formula, symmetry, case, functional, remark, result
the gas-phase dissociative ionization e⁻ + BFCl2 → BCl2⁺ + F + 2 e⁻, -, -, B2GP-PLYP-D3(BJ)//ωB97X-D3(BJ), not checked against measurements, 0 K thermochemical limit for the reaction 14.33 eV
uptake of dissolved H₂O₂ by the aqueous [VO(O₂)(H₂O)₄]⁺ cation to form [VO(H₂O₂)(O₂)(H₂O)₃]⁺ with loss of one H₂O, -, "ligand, in any protonation state: peroxide", ωB97M-V/SMD//B3LYP-D4 with 12 explicit outer waters plus a DLPNO-CCSD(T) correction found without them, "not checked against measurements, and ωB97M-V/SMD's mean absolute error on binding constants is 1.8 log units", logarithmic equilibrium constant log K at 25 °C -1.4
monoclinic hafnium dioxide, -, "interstitial nitrogen (Nᵢ), charge +3, C1 symmetry, local vibrational mode: the highest of 3, mainly a stretch of O-N", PBEsol at r²SCAN's lattice, "its lab check passed, but had no case like this", harmonic vibrational frequency 1244 cm-1
"β-Si₃N₄(0001) with 6.0 OH and 6.0 NH per nm², after Cl-for-OH exchange at 2.0 per nm²", -, 1.50 nm² supercell, RPBE//r²SCAN+rVV10, the starting surface has a lower form, "vacuum level offset between the modified and unmodified surfaces (modified minus unmodified), referenced to the bulk-like region of the slab -0.09 eV"
"4-atom Ti cluster on the bare (001) surface of tetragonal, β-Mo₂N-type W₂N", -, "lowest-lying isomer found, unreacted with the support", r²SCAN+rVV10, "this method missed its lab check; rests on an intact structure that is metastable against reacting with the surface; the program warned about an electronic state; the slab's magnetism may be an artefact; the surface is metastable, as it has a lower form", "reaction energy for cluster(N) → cluster(N−1) + isolated adatom, all adsorbed 1.14 eV"
Ru(0001) with a quarter monolayer of atomic oxygen adsorbed at hcp hollows in a (2×2) arrangement, -, "surface Ru atom (bonded to O, H and 9 Ru; 1.2 Å below the adsorbate-free surface's top heavy atom; one of 3 alike) beside intact adsorbed SiH(NMe2)3, θ = 0.99 nm⁻²", RPBE ΔSCF on r²SCAN+rVV10 geometries, "its lab check passed, but had no case like this; at best metastable, as a reacted form is lower", Ru 3d5/2 XPS peak position on a Fermi-referenced binding-energy scale calibrated with one measured line 279.94 eV; Ru 3d5/2 binding energy shift relative to the substrate peak -0.06 eV
SiBr3CH3 adsorbed on Mo/Si-terminated tetragonal MoSi2(110), -, -, RPBE//rev-vdW-DF2, the same calculation in rev-vdW-DF2 missed its lab check, "adsorbate binding energy (negative = attractive) -0.73 eV; formation energy relative to CH₄(g), SiH₄(g), HBr(g) and H₂(g) -2.59 eV"
SiH3(NMe2) adsorbed on α-quartz SiO2(0001) with 9.7 geminal silanols per nm², -, "non-dissociative adsorption, θ = 0.70 nm⁻²", r²SCAN+rVV10, -, surface preparation energy (distortion to the adsorption geometry) 0.32 eV; E(adsorbate in adsorbed geometry) − E(relaxed free adsorbate) 0.12 eV; interaction energy between the distorted adsorbate and distorted surface -1.02 eV; Ec^nl contribution to E_ads -0.26 eV
melt-quenched amorphous InGaZnO₄ (quench rate 3 K/ps), -, "O atom (bonded to 2 In, 1 Ga and 1 Zn at 1.89 to 2.24 Å), quenched sample no. 8, free of defects", HSE06 on r²SCAN geometries, such values missed their lab check; a learned potential made the glass, C_Q(¹⁷O) -2.07 MHz
anatase TiO2 with 2 Ga for Ti and 1 O vacancy in 8 formula units, -, "lowest arrangement found, stress-free", DFT-PBEsol, the same calculation in r2SCAN+rVV10 missed its lab check; the anatase cell is probably only metastable; these methods wrongly put other TiO2 phases below rutile, total energy with respect to the rutile phase -69.5 meV per formula unit
clean Mo(110) surface, -, "reaction Mo(PhEt)2 → C16H19Mo* + H* (by C-H scission; Mo(PhEt)2 = bis(ethylbenzene)molybdenum) at a full inhibitor layer of butanethiol (bound by BuSH → C4H9S* + ½ H2; 5.9 per nm²), less one molecule per cell,, cell footprint 1.54 nm², gas pressure set to 10 Pa", transition-state theory on rev-vdW-DF2//r²SCAN+rVV10, not checked against measurements; a structure isn't fully relaxed; an unconfirmed saddle; with estimated vibrations, log10 of the reactive sticking probability at 250 °C -17.5
hexagonal osmium, P6₃/mmc, W solute atom at an Os lattice site near the I2 SF on (0001), DFT (r2SCAN), this method missed its lab check; the reference site may not be converged, "change in fault energy per 1% of sites, estimated for a dilute random solid solution -1.7 mJ/m²"
"NiSi(010) (clean surface, Pnma indexing, b = shortest axis)", -, "O atom (bonded to C) of intact adsorbed CO2, θ = 0.89 nm⁻²", r²SCAN ΔSCF on r²SCAN+rVV10 geometries, "its lab check passed, but had no case like this; the thin slab distorts; the surface is metastable, as it has a lower form", O 1s XPS peak position on a Fermi-referenced binding-energy scale calibrated with one measured line 530.58 eV
NCl + O channel of gas-phase ClNO dissociation, -, -, CCSD(T)//ωB97X-D3(BJ), not checked against measurements, bond dissociation energy at 0 K 5.26 eV
an O vacancy with added S near the interface of amorphous HfO2 on amorphous In3GaZn2O8, -, 0.5 Å into the amorphous In3GaZn2O8 from interface 1, hybrid DFT (HSE06), one site in one model, "net spin moment of the cell at charge +4 0.00 μB; shortest bond length of the S atom, to O, charge state +4 1.507 Å; intrinsic atomic orbital (IAO) partial charge of S in charge state +4 0.91 e"
"amorphous multicomponent oxide with In, Ga and Zn cations in a mole ratio of 3:2:1", -, "In atom (bonded to 6 O at 2.05 to 2.44 Å), quenched sample no. 2, free of defects", LAK on r²SCAN geometries, "such values missed their lab check, which had only other elements; a learned potential made the glass; the sign means little, as η is near 1", indium-115 quadrupolar coupling C_Q 324 MHz
adsorbed CH₃I on N/Ti-terminated TiN(100), -, -, rev-vdW-DF2, -, zero-point energy change on adsorption (ΔZPE) 0.01 eV; total net Bader charge summed over the adsorbate atoms -0.03 e; adsorption-induced work function change at a coverage of one adsorbate per 1.07 nm² -0.21 eV; highest unscaled harmonic adsorbate frequency ω_max 3095 cm-1
c-elemental silicon, -, "substitutional manganese (Mn_Si), charge -1, spin 2, about Cs symmetry, nucleus: Si with 3 Si at 2.32 to 2.36 Å and 1 Mn at 2.43 Å, 2.43 Å from the atom with the most spin, mean of 2 alike", r²SCAN on HSE06 geometries, may be spin-contaminated; the isotropic part lacks core polarization, isotropic ²⁹Si hyperfine parameter A_iso 24.2 MHz; axial component b of the ²⁹Si hyperfine tensor (A∥ = a + 2b) 1.06 MHz
reaction NiCl2* + SiH3* → NiCl* + SiH3Cl* on Ni-terminated δ-Ni2Si(100) (axes b < a < c), -, -, harmonic transition-state theory on r²SCAN+rVV10//rev-vdW-DF2, the same calculation in rev-vdW-DF2 missed its lab check on barriers; further bonds break past the saddle, "log10 of the forward rate constant in s⁻¹ at 200 °C, per site at unit coverages -0.3; log10 of the forward rate constant in s⁻¹ at 300 °C, per site at unit coverages 2.0; log10 of the forward rate constant in s⁻¹ at 400 °C, per site at unit coverages 3.7; log₁₀(k_−1/s⁻¹), reverse step, per site with θ = 1 for each reacting adsorbate, T = 300 °C 5.9"
zinc-blende gallium monophosphide, F4̄3m, "vanadium incorporated on the gallium sublattice, neutral charge state, spin moment 2 μB, defect density 1×10²⁰ cm⁻³", PBEsol (partly with r²SCAN force constants) + T-matrix and Boltzmann transport, "the same calculation in r2SCAN missed its lab check; leaves out scattering by the defect's spin or reorientation; from a small supercell, whose images affect the defect strongly", average phonon-defect scattering rate at 0.5 THz due to the mass difference only 0.00080 ns⁻¹; average phonon-defect scattering rate at 1 THz due to the mass difference only 0.014 ns⁻¹; average phonon-defect scattering rate at 1.5 THz due to the mass difference only 0.091 ns⁻¹; average phonon-defect scattering rate at 2 THz due to the mass difference only 0.44 ns⁻¹; average phonon-defect scattering rate at 3 THz due to the mass difference only 7.3 ns⁻¹
zinc-blende gallium monoarsenide, F4̄3m, "tin incorporated on the gallium sublattice complexed with interstitial hydrogen (Sn_Ga–Hᵢ), charge 0, C3v symmetry, local vibrational mode: the highest of 2, mainly a stretch of Sn-H", RPBE at r²SCAN's lattice, -, "ω_harm (64-site cell, 1 k-point) 1390 cm-1"
Si substituting for one Rh atom at a depth of 2.2 Å in Rh(111), -, -, RPBE on rescaled rev-vdW-DF2 geometries, the same calculation in rev-vdW-DF2 missed its lab check on pure metals, substitutional energy of Si at the Rh site (μ_Si and μ_Rh from the pure solids) -1.53 eV; segregation energy relative to the equivalent site 4.3 Å below the surface (negative if this site is favored) -0.38 eV
cubic aluminium, Fm3̄m, "cleavage fracture on a (111) plane decorated with As_Al substitutional defects, arsenic sheet concentration 3.63/nm², equivalent to 1 in every 4 primitive planar cells, neutral supercell, to be split at an interlayer distance of 2.30 Å, As in the still intact crystal", DFT (r2SCAN), -, q_Bader(As) -1.58 e; minimum As-Al distance 2.82 Å; expansion perpendicular to the sheet 0.00 Å
interstitial C at the metastable form of the coincidence interface of Al-terminated θ-CuAl2(001) with Ta-terminated WC-type TaN(0001), -, "1 solute per 1.08 nm², 3:15 surface unit cell match, twist angle 15°, TaN strain 0.1% and -3.7%", DFT (r2SCAN), "not checked against measurements; an idealized interface, with no sites tried inside the TaN; the clean interface may be only metastable", "ΔE_seg for the preferred segregation site, vs an interstitial site in bulk CuAl₂ (<0 = bound) -0.48 eV"